amorphous SiO2 with 4.1 OH per 100 Å² of surface, reaction O-H* + WCl5 → O-WCl4* + HCl at a full inhibitor layer of bis(dimethylamino)dimethylsilane (bound by SiMe2(NMe2)2 + H* → SiC4H12N* + C2H7N; 2.1 per nm²), less one molecule per cell,, 1.45 nm² cell; r²SCAN+rVV10 (remark: one patch of a glass that a learned potential made; the reference layer relaxed to a lower form; the slab has a lower form); d(H–Cl) of the reacting pair at the TS: 1.45 angstrom; d(W–O) of the reacting pair at the TS: 2.02 angstrom; d(O–H) of the reacting pair at the TS: 1.36 angstrom; d(W–Cl) of the reacting pair at the TS: 2.63 angstrom
amorphous Al2O3 with 7.2 OH per 100 Å² of surface, reaction O-H* + MoCl5 → O-MoCl4* + HCl at a full inhibitor layer of (dimethylamino)dimethyl(octyl)silane (bound by SiMe2(nOct)(NMe2) + H* → SiC10H23* + C2H7N; 2.7 per nm²), less one molecule per cell,, 1.11 nm² cell; r²SCAN+rVV10 (remark: energies may be too low, as the slab itself rearranged; one patch of a glass that a learned potential made; the slab has a lower form); d(H–Cl) of the reacting pair at the TS: 1.50 angstrom; d(Mo–O) of the reacting pair at the TS: 1.93 angstrom; d(O–H) of the reacting pair at the TS: 1.29 angstrom; d(Mo–Cl) of the reacting pair at the TS: 2.68 angstrom